{"formula": "Ge₂Sn₃SiN₈", "sg": "Pm", "xc": "GGA-PBE", "remark": "doubtful: it includes the strain energy of another functional's geometry", "heat of formation [eV per atom]": 0.1}
{"formula": "calcite (CaCO₃)", "xc": "PBEsol+D3", "heat of formation [eV per atom]": -2.4, "experiment": "formation enthalpy -1207 kJ/mol (marble (calcite), 298 K)"}
{"formula": "In4PAs3", "sg": "Pmm2", "xc": "GGA-PBEsol", "heat of formation [eV per atom]": -0.2}
{"formula": "ScTi2TaO8", "sg": "I-4", "xc": "SevenNet-l3i5+D3(BJ) (machine-learned potential)", "heat of formation [eV per atom]": -3.1}
{"formula": "AlSe", "sg": "C2/m", "xc": "r²SCAN+D3(BJ)", "heat of formation [eV per atom]": -0.8}
{"formula": "Al₃Ga₃As₄P₂", "sg": "Cm", "xc": "WC", "heat of formation [eV per atom]": -0.4}
{"formula": "Ta₂SSe₃", "sg": "Pm", "xc": "PBE+D3(BJ)", "heat of formation [eV per atom]": -0.9}
{"formula": "Hf₂Ti₃CN₄", "sg": "R3̄m", "xc": "SCAN", "remark": "doubtful: it includes the strain energy of another functional's geometry", "heat of formation [eV per atom]": -1.8}
{"formula": "ε-FeSi", "sg": "P213", "xc": "GGA-PBEsol", "remark": "doubtful: it includes the strain energy of another functional's geometry", "heat of formation [eV per atom]": -0.6, "experiment": "formation enthalpy -80.33 kJ/mol (298 K)"}
{"formula": "GaAlP2", "sg": "Cm", "xc": "GGA-PBEsol", "heat of formation [eV per atom]": -0.5}
{"formula": "Ga₄PBi₂Sb", "sg": "I4̄2m", "xc": "PET-MAD-S 1.6 (machine-learned potential)", "heat of formation [eV per atom]": -0.1}
{"formula": "Ta₂Nb₂P₃N", "sg": "C2", "xc": "PET-MAD-S 1.6 (machine-learned potential)", "heat of formation [eV per atom]": -0.9}
{"formula": "In₂Ga₂SbP₃", "sg": "Fmm2", "xc": "SCAN", "remark": "doubtful: it includes the strain energy of another functional's geometry", "heat of formation [eV per atom]": -0.3}
{"formula": "In₂Ga₃As₄Sb", "sg": "Cm", "xc": "GGA-PBE", "remark": "doubtful: it includes the strain energy of another functional's geometry", "heat of formation [eV per atom]": -0.3}
{"formula": "TaMo₂SnSe₈", "sg": "P6̄m2", "xc": "r²SCAN", "remark": "doubtful: it includes the strain energy of another functional's geometry", "heat of formation [eV per atom]": -0.5}
{"formula": "Si2N2O", "sg": "Cmc21", "xc": "SevenNet-l3i5 (machine-learned potential)", "heat of formation [eV per atom]": -1.7, "experiment": "formation enthalpy -925 kJ/mol (sinoite, 298.15 K)"}